Simulation summary

trigonal CoNi2Si6 (P-3m1) ((0001) plane strained biaxially by -1.5%) was studied in r2SCAN+rVV10, where its volume per atom equals 12.4 Å³/atom.